First-principles data

[rev-vdW-DF2] Cu(CH3C(O)CHC(CH2)O) adsorbed on Al/Cu-terminated θ-CuAl2(101) (remark: some starts fell apart, so it may be short-lived): smallest bond length between Cu of the adsorbate and Al of the surface = 2.34 Å, shortest adsorbate-surface Cu-Cu bond length = 2.59 Å, smallest bond length between C of the adsorbate and Al of the surface = 2.22 Å, smallest bond length between O of the adsorbate and Al of the surface = 1.84 Å, longest C–C bond in the adsorbed species = 1.49 Å, intramolecular Cu–O bond length of the adsorbed species = 2.05 Å